NiTeSe [P3m1, no. 156] by PBEsol → ΔHf -0.30 eV atom⁻¹
In4TeSSe2 [Cm], sheet, 1 layer by PBE+D3(BJ) (remark: doubtful) → valence band maximum below the vacuum level 5.79 eV
AlBP2 [P-4m2, no. 115] by LAK → atomic volume 16.1 Å³/atom
K (potassium metal) [Im-3m, no. 229] by r2SCAN → electronic DOS in a window of about ±0.2 eV centered on the Fermi energy 0.684 states/eV per atom, avg. Fermi velocity vF 9.042 10⁵ m/s
HfZr2TiSi8 [Cm], neutral Ti-on-Zr antisite, 24-atom cell, from the pure elements by PET-OMAD-S (machine-learned potential) → formation enthalpy 0.50 eV
Sr2GaSbO6 [I4/m], (100) surface, 5.5 Å film by r2SCAN → surface formation energy 1.14 J/m2
GaAlBiYO6 [R3, no. 146] by HSE06 → calculated E_gap 4.16 eV
ordered PtGe0.5Si0.5 [Pmc21, no. 26], (010) facet, 17.9 Å film by r2SCAN → electronic DOS in a window of about ±0.2 eV centered on the Fermi energy 0.346 states/eV per atom
hexagonal Pd2Ge by PBEsol (remark: doubtful: it includes the strain energy of another functional's geometry) → ΔHf -0.57 eV atom⁻¹
anhydrite II (calcium sulphate), neutral oxygen vacancy defect (Vac_{O}) (site 2 of 2), 36-atom cell, from the pure elements by PBEsol → formation enthalpy 3.13 eV
SrF2 (strontium difluoride) [Pnma, no. 62] by LDA → ΔHf -4.37 eV atom⁻¹ [measured: SrF2 (Fm-3m): formation enthalpy = -1214 kJ/mol (298 K)]
ordered SnS1.75Se0.25 [Cm, no. 8], two-dimensional (2D) nanosheet, 2 layers by r2SCAN+rVV10 (remark: doubtful) → valence band maximum below the vacuum level 6.71 eV
TiZrHfGeO8 [I-4, no. 82] by MACE-MPA-0+D3(BJ) (machine-learned potential) → ΔHf -3.13 eV atom⁻¹
L12 NiAu3 [Pm-3m, no. 221], (111) facet, 6.9 Å film by PBEsol → surface formation energy 1.14 J/m2
sulphohalite (Na6S2O8FCl), neutral sodium self-interstitial (Na_{i}), 36-atom cell by PBE+D3 (remark: doubtful) → net magnetic moment of the simulation cell (spin only) 0.219 μ_B, maximum spin magnetic moment on a single atom 0.027 μ_B
CsB3C5 [Amm2], neutral Cs interstitial, 36-atom cell by PBEsol → maximum atomic displacement in the host lattice 1.183 Å
paraelectric antimony sulfide iodide, neutral antimony vacancy defect (Vac_{Sb}), 24-atom cell, from the pure elements by rev-vdW-DF2 → formation enthalpy 2.81 eV
Ni3Hf [P63/mmc, no. 194], (0001) facet, 12.9 Å film by PBEsol (remark: doubtful: it includes the strain energy of another functional's geometry) → surface formation energy 2.30 J/m2
ScInAl4N6 [Cm], Cd substituting for Al (site 2 of 2), 25% Cd by PBEsol (remark: doubtful: the moment doesn't fit the electron count, so bands are partly filled on this k-mesh) → net magnetic moment of the simulation cell (spin only) 0.585 μ_B, maximum spin magnetic moment on a single atom 0.108 μ_B
SnCs2GeBr4Cl2 [Pmmm, no. 47] by PBEsol → ΔHf -1.33 eV atom⁻¹
B19 TiPt [Pmma], (001) surface, 14.5 Å film by PBEsol → calculated E_gap 0.00 eV
Ta2O5 (tantalum(V) oxide) [Cmmm, no. 65], (010) facet, 13.0 Å film by PBEsol → valence band maximum below the vacuum level 5.64 eV
Ga3In3As2P3Sb [Pm, no. 6] by LDA (remark: doubtful: it includes the strain energy of another functional's geometry) → mixing enthalpy with respect to Pm In3Ga3As5Sb and Pm In3Ga3P5Sb 3.622 meV/atom
SnSi2Ge3 [P3m1, no. 156] by PET-OMAD-S (machine-learned potential) → atomic volume 23.5 Å³/atom
NiCoSi4 [P4/mmm, no. 123] by SCAN → electronic DOS in a window of about ±0.4 eV centered on the Fermi energy 0.181 states/eV per atom
L11 CuNi, (11-20) facet, 6.2 Å film by EAM (force field) → surface formation energy 1.86 J/m2
Ga6InAs2Sb5 [R3m, no. 160], neutral arsenic self-interstitial (As_{i}), 42-atom cell by r2SCAN+D3(BJ)-ATM → electronic DOS in a window of about ±0.4 eV centered on the Fermi energy 0.101 states/eV per atom
Al2GaP3 [P3m1, no. 156], (11-20) facet, 5.8 Å film by LDA → average nearest-neighbor distance ⟨dNN⟩ 2.321 Å, film thickness measured between the outermost atomic centers 4.221 Å, smallest interatomic separation 2.298 Å
Rh4MnMgO8 [F-43m, no. 216] by optB88-vdW → maximum spin magnetic moment on a single atom 4.377 μ_B
Ba3B6SnGeO16 [P1, no. 1] by PBEsol → ΔHf -2.53 eV atom⁻¹
CuPt-ordered GaAlAs2 [R3m], (11-20) surface, 6.1 Å film by PET-OMAD-S+D3(BJ) (machine-learned potential) → surface formation energy 1.01 J/m2
HfPtS4 [C2/m], sheet, 1 layer by rev-vdW-DF2 → cleavage energy 0.40 J/m2